Relaxed structures from a DFT study of amorphous W54N36O10; melt-quenched

They can include metastable forms, forms that only their symmetry keeps from distorting, and reference structures, such as a clean host or a free molecule. Many lattices were held, and may come from another functional. Learned potentials proposed many of the starting structures, and made any amorphous part.

A cell of the glass (50 N, 14 O and 76 W atoms), relaxed in PBEsol with its volume free:
140
Lattice="11.9876 0 0 0 11.9876 0 0 0 11.9876" pbc="T T T"
N 1.957 11.503 0.151
W 9.621 0.173 0.476
W 11.406 3.602 0.471
W 7.275 2.009 0.72
W 2.329 3.306 0.828
W 6.77 11.397 0.768
W 7.015 4.876 0.929
W 2.833 6.407 0.908
W 3.882 11.078 0.938
W 8.808 7.348 0.968
W 10.862 9.308 0.977
W 6.213 8.08 1.066
N 5.366 9.852 1.096
N 11.457 11.32 1.127
W 11.88 6.196 1.378
W 4.875 3.632 1.606
N 1.49 1.668 1.766
N 8.208 3.582 1.832
N 4.3 7.509 1.75
N 0.766 4.266 1.859
W 8.557 9.87 2.011
W 1.327 11.76 1.986
N 9.962 6.145 2.118
N 7.215 6.375 2.205
N 2.655 9.958 2.18
W 9.648 2.199 2.268
W 5.282 0.896 2.43
N 1.535 6.649 2.5
W 5.091 6.025 2.761
O 11.628 9.503 2.816
W 10.545 11.474 2.918
W 2.525 4.866 3.043
W 2.82 8.121 3.052
W 6.09 10.237 3.134
W 7.802 0.4 3.319
W 2.89 2.046 3.28
W 11.963 3.174 3.347
W 10.239 7.865 3.262
N 4.973 2.629 3.417
W 7.144 3.007 3.394
W 7.458 7.86 3.563
W 10.221 5.072 3.738
W 3.382 11.187 3.695
N 10.795 1.413 3.786
O 4.38 9.338 3.952
O 1.36 11.185 4.043
O 8.626 4.227 4.406
N 1.236 2.05 4.467
O 6.268 4.474 4.527
W 0.834 6.467 4.477
O 5.818 6.895 4.497
N 1.478 8.432 4.691
W 8.791 10.029 4.66
W 11.906 9.833 4.788
N 6.923 9.35 4.891
W 4.404 3.831 5.014
W 5.209 0.605 5.059
W 9.55 2.452 5.073
W 3.875 6.432 5.153
N 10.223 8.603 5.18
W 1.812 3.799 5.409
N 11.081 5.717 5.418
W 10.712 0.111 5.568
W 1.718 0.519 5.652
N 3.658 11.328 5.747
W 5.219 9.842 5.83
W 6.736 5.707 5.99
W 7.932 0.55 6.093
O 8.326 6.765 6.063
N 5.23 2.313 6.211
N 1.36 5.665 6.348
N 3.979 8.23 6.323
N 9.118 11.099 6.535
W 1.973 7.726 6.607
N 6.141 11.552 6.565
N 10.134 3.474 6.701
W 10.191 6.963 6.744
W 10.407 9.666 6.931
N 1.458 2.137 6.95
N 7.552 4.304 7.014
N 11.899 8.029 7.108
W 11.505 1.996 7.217
W 3.382 2.497 7.203
W 11.671 4.747 7.162
O 2.023 9.716 7.172
O 6.153 8.925 7.359
W 0.598 10.98 7.48
W 5.619 3.802 7.643
W 2.988 5.153 7.617
W 5.123 7.108 7.574
W 8.555 2.812 7.841
W 3.508 10.864 7.764
W 5.888 1.155 7.917
N 3.845 0.706 8.173
N 7.885 0.94 8.213
N 9.439 8.364 8.288
N 10.429 5.849 8.369
N 6.86 6.974 8.621
O 11.042 10.573 8.643
N 1.207 5.06 8.74
W 0.252 6.9 8.733
O 1.992 7.852 8.704
W 7.623 8.844 8.738
W 1.84 0.82 8.768
N 10.395 1.988 8.837
N 4.056 3.717 8.897
N 3.965 6.43 8.877
W 7.37 5.097 8.994
N 4.216 9.741 9.205
N 9.016 4.115 9.359
N 7.026 10.528 9.634
W 10.993 0.293 9.659
N 5.613 1.236 9.89
W 3.518 7.969 10.129
W 2.77 2.958 10.166
W 10.055 8.081 10.226
W 7.667 0.471 10.273
W 10.385 5.354 10.267
W 5.734 3.295 10.36
W 9.502 2.508 10.527
N 9.446 11.338 10.499
W 2.864 10.636 10.577
W 1.098 4.997 10.749
W 7.203 7.321 10.717
N 7.532 2.543 10.812
W 5.561 9.77 10.847
O 6.644 5.166 10.948
N 2.413 6.441 11.007
O 11.433 9.272 11.036
N 9.097 6.58 11.116
W 1.027 0.979 11.185
N 0.956 3 11.245
N 5.197 7.741 11.21
N 2.124 8.986 11.154
W 0.652 7.651 11.317
W 8.3 9.891 11.287
N 10.982 1.483 11.495
W 4.74 1.229 11.654
N 4.117 3.246 11.711
O 9.59 4.149 11.802

A cell of the glass (50 N, 14 O and 76 W atoms), relaxed in PBEsol with its volume free:
140
Lattice="12.1218 0 0 0 12.1218 0 0 0 12.1218" pbc="T T T"
W 3.378 11.214 0.025
W 4.996 8.242 0.083
N 9.888 2.382 0.206
N 6.628 9.383 0.195
W 8.977 0.538 0.305
N 9.234 8.47 0.379
N 6.398 6.645 0.452
W 11.052 9.39 0.536
N 1.693 3.289 0.598
N 7.133 3.499 0.613
N 5.247 0.021 0.658
N 10.817 5.424 0.763
O 9.559 10.908 0.951
W 7.587 7.94 1.301
W 0.506 4.719 1.392
N 7.567 1.132 1.587
W 1.888 1.468 1.565
W 3.212 3.977 1.627
W 2.174 6.662 1.67
N 4.134 7.222 1.659
W 1.113 10.906 1.665
W 8.734 2.792 1.838
W 7.283 5.052 1.865
N 8.655 6.452 2.05
W 3.401 9.169 2.072
W 0.484 8.393 2.294
O 4.763 3.147 2.362
W 6.151 0.065 2.471
N 5.104 10.452 2.549
O 0.261 1.892 2.635
W 10.213 5.469 2.773
N 11.119 7.207 2.796
O 9.803 1.361 2.887
W 3.483 11.707 2.905
O 11.809 11.508 2.977
N 7.048 8.761 3.063
O 6.149 5.837 3.246
N 0.166 4.522 3.353
W 3.488 2.19 3.62
W 10.949 2.957 3.554
W 4.321 6.69 3.58
O 7.292 11.368 3.686
N 4.966 0.773 3.825
W 2.145 4.893 3.777
W 7.726 6.921 3.915
W 1.151 0.499 3.98
N 3.412 8.394 4.111
W 5.267 9.287 4.061
N 0.23 9.045 4.233
W 8.144 3.928 4.28
W 10.517 8.086 4.416
W 8.207 9.715 4.446
W 2.039 9.849 4.417
N 10.067 4.547 4.648
N 9.466 11.223 4.619
N 4.15 4.961 4.707
W 9.352 1.131 4.795
W 11.383 10.757 4.789
O 5.866 7.452 4.964
O 1.572 6.664 5.078
N 6.592 3.369 5.26
N 8.631 8.022 5.516
W 3.895 0.135 5.573
N 3.816 2.162 5.694
N 11.132 6.764 5.714
W 9.3 6.058 5.798
N 5.02 10.267 5.87
W 1.793 2.417 5.96
W 11.568 1.116 6.136
W 4.849 3.748 6.112
N 1.636 4.356 6.065
W 3.225 6.17 6.111
W 10.123 3.427 6.335
N 10.673 9.409 6.34
N 8.094 0.658 6.365
N 1.697 9.412 6.431
W 6.774 11.156 6.45
W 1.443 11.471 6.544
W 0.522 5.988 6.582
W 9.555 11.243 6.747
W 7.692 2.605 6.818
N 3.962 7.756 6.775
W 5.899 8.406 6.764
O 5.454 0.496 6.889
O 6.361 6.436 7.191
W 3.543 9.681 7.18
N 11.387 4.664 7.547
N 4.026 4.938 7.452
W 9.309 8.555 7.616
W 0.085 9.416 7.65
O 6.049 3.422 7.713
N 3.102 11.849 7.707
N 9.237 6.529 7.787
N 0.65 7.355 7.958
W 9.621 1.279 8.182
W 2.415 4.183 8.158
N 7.303 8.381 8.192
W 11.85 2.841 8.34
W 2.113 1.399 8.475
W 9.514 4.726 8.552
N 7.694 1.781 8.661
W 7.268 10.254 8.671
W 4.894 11.905 8.691
W 11.958 12.041 8.681
W 7.367 6.437 8.789
N 10.703 8.861 9.102
W 0.258 5.489 9.286
N 2.298 5.855 9.312
W 1.966 7.859 9.391
W 9.751 10.703 9.437
W 2.356 10.836 9.472
W 7.096 3.542 9.556
N 2.816 3.02 9.674
W 4.389 9.344 9.694
N 0.541 1.615 9.822
N 6.245 5.419 9.942
W 7.821 0.493 10.128
N 10.612 6.08 10.217
N 5.734 0.61 10.286
N 8.793 3.905 10.276
O 8.149 7.13 10.363
W 0.06 9.68 10.358
W 3.955 1.641 10.497
W 10.691 1.591 10.625
W 9.929 7.91 10.656
N 5.435 2.983 10.788
N 3.624 7.704 10.812
W 0.864 3.394 10.92
W 10.533 4.239 11.243
W 5.872 10.851 11.189
W 1.023 0.196 11.25
W 2.416 5.891 11.292
W 8.389 10.149 11.626
W 5.941 4.773 11.713
W 12.064 6.732 11.765
W 2.053 8.753 11.864
N 2.838 1.05 11.966
W 6.323 1.631 12.021
O 4.034 4.866 12.031
N 12.043 11.004 12.114

A cell of the glass (50 N, 14 O and 76 W atoms), relaxed in PBEsol with its volume free:
140
Lattice="12.0526 0 0 0 12.0526 0 0 0 12.0526" pbc="T T T"
W 3.587 1.417 0.015
W 4.716 6.473 0.04
W 2.764 8.304 0.082
N 7.076 3.174 0.214
N 3.056 4.891 0.273
O 10.04 1.916 0.499
W 0.928 0.276 0.56
W 1.545 3.344 0.717
N 9.69 4.258 0.733
N 10.612 6.728 0.657
W 9.75 8.586 0.775
W 6.481 9.107 0.902
W 0.287 7.475 1.142
W 4.109 10.988 1.078
W 7.755 11.833 1.118
O 0.845 5.39 1.305
N 7.903 7.641 1.328
W 1.289 9.967 1.641
N 6.078 10.928 1.638
W 8.174 3.367 1.698
W 9.075 5.952 1.659
N 8.561 10.036 1.662
W 10.451 11.092 1.741
W 2.729 6.055 1.845
N 4.367 0.802 1.89
N 7.395 1.457 2.067
N 4.664 6.147 2.149
N 2.213 8.086 2.197
W 11.283 1.602 2.265
W 6.511 6.601 2.416
W 4.381 8.326 2.391
W 2.481 1.297 2.491
N 2.065 3.257 2.684
N 7.509 4.856 2.677
N 9.518 2.449 2.95
N 5.162 3.246 3
O 11.795 7.115 3.013
W 5.749 1.517 3.137
O 4.105 10.185 3.081
W 8.318 8.739 3.212
W 11.225 8.981 3.255
W 8.805 0.643 3.418
N 9.998 5.356 3.396
W 0.793 11.622 3.457
W 6.151 10.47 3.626
W 3.588 3.664 3.947
N 2.748 5.563 3.896
W 0.816 2.606 4.192
W 1.975 8.92 4.166
N 7.999 10.631 4.164
O 5.238 0.145 4.419
W 10.235 3.628 4.351
W 8.283 5.975 4.353
N 2.992 1.804 4.528
N 3.969 8.002 4.48
O 7.385 1.564 4.563
N 0.052 4.416 4.672
W 11.274 6.265 4.721
W 6.146 7.988 4.718
W 9.824 10.677 4.833
N 6.352 5.821 4.881
N 2.207 10.859 4.928
W 4.401 6.029 5.043
N 1.159 7.355 5.113
O 11.713 11.569 5.199
W 1.618 5.402 5.6
N 5.831 9.8 5.563
W 3.81 9.841 5.695
O 4.349 4.068 5.775
W 8.815 8.394 5.879
W 11.708 8.589 5.944
W 4.203 0.996 6.04
N 0.556 2.037 5.991
N 9.5 2.684 5.975
W 10.8 1.037 6.234
W 7.869 0.994 6.38
W 1.117 10.573 6.55
N 5.985 1.763 6.634
W 11.443 3.676 6.682
N 3.298 6.163 6.691
N 10.27 9.648 6.734
W 9.629 6.103 6.826
W 6.885 6.406 6.8
W 2.221 7.882 6.898
N 4.124 11.463 6.982
N 7.209 11.409 7.094
W 8.411 3.848 7.184
N 3.002 2.077 7.323
W 6.784 9.408 7.298
W 4.854 3.106 7.409
N 1.148 4.534 7.358
N 6.535 4.436 7.5
N 12.022 11.963 7.51
W 9.099 10.921 7.587
W 0.134 6.314 7.699
N 9.446 0.831 7.79
W 1.121 1.593 7.794
W 3.617 9.965 8.25
N 6.337 7.64 8.341
N 1.615 10.168 8.499
W 3.158 5.976 8.715
N 10.346 6.718 8.682
N 8.967 3.082 8.858
W 8.487 7.607 8.864
N 8.356 9.574 8.867
W 10.656 2.047 9.024
W 3.505 1.404 9.171
O 5.501 9.951 9.162
W 10.037 4.713 9.322
W 6.553 5.643 9.258
N 4.739 2.939 9.38
W 0.827 4.152 9.359
N 1.297 6.272 9.373
W 0.416 11.538 9.425
W 1.714 8.264 9.524
O 3.834 11.589 9.537
W 4.771 7.915 9.593
O 11.835 8.497 9.869
N 4.673 5.815 10.107
N 10.733 10.837 10.057
O 6.741 3.938 10.176
N 3.358 9.185 10.335
W 1.267 1.83 10.456
W 3.386 3.895 10.618
W 9.043 10.073 10.687
N 11.57 5.128 10.771
W 10.709 7.097 10.752
W 5.421 11.434 10.812
W 5.793 2.305 10.977
W 2.57 10.978 11.065
W 10.764 0.596 11.254
W 8.234 4.652 11.287
W 7.778 7.171 11.314
N 5.901 7.968 11.348
O 7.046 10.367 11.294
W 1.434 5.855 11.379
W 11.894 9.764 11.501
O 6.652 0.675 11.649
W 11.185 3.293 11.673
N 9.193 11.637 11.932
